First-principles data

## Sc at the Σ17 (530)[001] symmetric tilt grain boundary in bcc Mo, substituting for Mo 2.6 Å from the boundary plane, one solute atom per 0.87 nm²
r2SCAN meta-GGA results
remark: this method missed its lab check
E_seg vs. substitutional solute in bulk Mo (E_seg < 0: segregation favored): 0.23 eV